PBEsol run on LiFeNb2O6 (Pmm2), at 8 GPa finished: net magnetization = 0.3 μ_B/atom
r2SCAN run on orthorhombic Pb2ZrSnO6 (Pmm2) finished: computed minimum direct energy gap = 2.701 eV
AM05 run on orthorhombic Li6CoMnN4 (I222), -0.75% biaxial strain in the (001) plane (remark: doubtful) finished: near-Fermi-level density of states (DOS, window half-width ≈ 0.4 eV) = 0.391 states/eV per atom
MACE-MPA-0 (machine-learned potential) run on trigonal W2N (ditungsten nitride) (P-31m) finished: V/N = 13 A^3/atom